Simulation summary

PW6B95-D3(BJ)//ωB97X-D3(BJ) run on the product complex of the gas-phase ligand exchange TaF5 + AlI3 → TaF4I + AlFI2, singlet (remark: not checked against measurements) finished: ΔH_298 with respect to the isolated reactants = -123.8 kJ mol⁻¹